Computed values

[SevenNet-0 (machine-learned potential)] Ba2O10Ru3 (space group C2/m): K0 = 58 GPa
[rVV10] Cl2Co2O3Te (space group P2_1/m), two-dimensional (2D) nanosheet, 1-layer: theoretical E_gap = 0.19 eV
[BLYP] Ba2Se3 (space group Cmc2_1), V_Se[0] (site 3 of 3), 30-atom cell, Se-rich growth conditions (remark: doubtful: it includes the strain energy of another functional's geometry): defect formation enthalpy ΔHf = 0.02 eV
[HSE06+D3(BJ)] PtSSe (space group R-3m), P substituting for Se, 1 in 8: theoretical E_gap (HOMO-LUMO) = 0.000 eV, theoretical widest band gap in the vicinity of the Fermi level = 0.302 eV
[TASK] Al3Ga2P3Sb2 (space group Imm2): hole eff. mass (directional harmonic avg.) = 0.260 m0
[PBEsol] Ga3Al2P3Sb2 (space group R3m): DOS within ~0.4 eV of EF = 0.057 states/eV per atom
[PET-OMat-S (machine-learned potential)] Co3Si (space group P6_3/mmc), W_Co, 1/18 substitution: substitution energy = 0.53 eV
[PBEsol] (10-10) Cl6LaNa3 surface (space group R-3), t_film = 8.1 Å: EA = 3.04 eV
[HSE06] Sr2MgS3 (space group P-3m1), (10-10) surface, 7.0 Å film: average nearest-neighbor distance = 2.623 angstrom, vertical distance between the film's topmost and bottommost nuclei = 6.090 angstrom, closest atom–atom distance = 2.382 angstrom
[r2SCAN] B2BaIr2 (space group I4/mmm), Cl_B, 1/10 substitution: substitution energy = -0.23 eV
[PBEsol] GeMn5, (100)-oriented film, thickness ~7 Å, Fe replacing the outermost Mn atoms (remark: doubtful): theoretical E_gap = 0.00 eV
[r2SCAN+rVV10] (10-10) AuCuNi2Sn4 surface (space group P-3m1), t_film = 3.5 Å (remark: doubtful: it includes the strain energy of another functional's geometry): surface energy σ = 1.10 J/m^2